With r²SCAN+U, we obtain for orthorhombic MoO4Sn (Pmn2_1, No. 31) (remark: the magnetic order is undecided) a net magnetization of 0.3 μ_B/atom.
Calculations on hexagonal MoN3Zr2 (P-62m, No. 189) with r²SCAN yield a net magnetization of 0.0 μ_B/atom.
Calculations on orthorhombic ordered Bi2Te0.5S2.5 (Pmn2_1, No. 31) with r²SCAN+rVV10 yield a net magnetization of 0.0 μ_B/atom.
With r²SCAN, we obtain for LaZr3N5 (P-6m2) a net magnetization of 0.0 μ_B/atom.